crystal & space group & case & theory & result \\
\hline
MoWIr2Rh6Ni6 & I-42m & - & r2SCAN+rVV10 & average DOS within approximately ±0.4 eV of the Fermi level 1.051 states/eV per atom; degree of spin polarisation around EF -20.27 %; maximum local spin moment 0.720 μB; energy of mixing ΔE_mix (reference states: MoIrRh3Ni3 and WIrRh3Ni3, both in space group P-4m2) -9.035 meV/atom \\
LiNi2P2 & I4/mmm & neutral vacancy on the P sublattice (V_{P}), 25-atom cell & HSE06 & average DOS within approximately ±0.4 eV of the Fermi level 0.380 states/eV per atom \\
Sr2Ti2O5 & P4/mmm & neutral Sr vacancy (8-fold site), 36-atom cell & PBEsol & average DOS within approximately ±0.4 eV of the Fermi level 0.374 states/eV per atom \\
Sc4Pd2HgIn & C2/m & - & SOGGA & average DOS within approximately ±0.4 eV of the Fermi level 0.844 states/eV per atom \\
PdNb2S2Se4 & C2/m & neutral O interstitial (O_{i}), 27-atom cell & optB88-vdW & average DOS within approximately ±0.4 eV of the Fermi level 0.202 states/eV per atom \\
LaPd4Zn8 & C2/m & Cd substituting for Zn (14-fold site), 1 in 16 & r2SCAN+rVV10 & average DOS within approximately ±0.4 eV of the Fermi level 0.424 states/eV per atom \\
HfPdIn2 & P4/mmm & neutral Hf self-interstitial (Hf_{i}), 32-atom cell & MS-PBEl & average DOS within approximately ±0.4 eV of the Fermi level 0.461 states/eV per atom \\
Zr5C4N & Immm & - & r2SCAN+SOC & average DOS within approximately ±0.4 eV of the Fermi level 0.157 states/eV per atom \\
zirconium monosulfide (ZrS) & P4/nmm & P substitutional on S (P_{S}), 1 in 16 & HISS & average DOS within approximately ±0.4 eV of the Fermi level 0.434 states/eV per atom \\
Sr2Au6Zn3 & R-3c & neutral Sr vacancy, 44-atom cell & vdW-DF-C09 & average DOS within approximately ±0.4 eV of the Fermi level 0.341 states/eV per atom \\
NbPd9Ag2 & P4/mmm & - & r2SCAN+D3(BJ) & average DOS within approximately ±0.4 eV of the Fermi level 0.745 states/eV per atom \\
LaRuGe3 & I4mm & As substitutional on Ge (As_{Ge}) (5-fold site), 1 in 15 & r2SCAN+rVV10 & average DOS within approximately ±0.4 eV of the Fermi level 0.371 states/eV per atom \\
Mg2Hf2Pt3 & R3m & Pb substitutional on Mg (Pb_{Mg}) (13-fold site), 1 in 8 & r2SCAN-L & average DOS within approximately ±0.4 eV of the Fermi level 0.424 states/eV per atom \\
Ta5Mo3 & P4/mmm & neutral vacancy on the Ta sublattice (V_{Ta}) (site 3 of 3), 32-atom cell & HSE06 & average DOS within approximately ±0.4 eV of the Fermi level 0.789 states/eV per atom \\
FeCo4 & P-6m2 & Pd substituting for Co (site 1 of 5), 4.17% Pd & PBEsol & average DOS within approximately ±0.4 eV of the Fermi level 1.274 states/eV per atom; degree of spin polarisation around EF -23.11 %; total spin magnetic moment of the cell 49.18 μB; maximum local spin moment 2.229 μB \\
La2BiTe & I41/amd & neutral La interstitial, 32-atom cell & HISS & average DOS within approximately ±0.4 eV of the Fermi level 0.449 states/eV per atom \\